DFT results

## CaSrH4 [Pnma, #62]
r²SCAN results
number of 1s electrons per hydrogen atom in filled states: 1.6
H 1s-band center vs. VBM (occupied states): -1.40 eV

## La3Fe8B6 [Fmmm]
r²SCAN results
volume per atom: 12.8 Å^3/atom

## Ca3Au4Ga4 [Immm]
r²SCAN results
L*: 80
color coordinate a*: 1
CIELAB b* (+ yellow, − blue): 5
chroma (C*_ab): 5

## RhNbO4 [Cmmm]
r²SCAN results
shear modulus of elasticity: 74.2 GPa
Young's modulus: 202 GPa
Poisson coefficient: 0.36
mass per unit volume: 6.45 g/cc
bulk modulus: 244 GPa
A^U: 12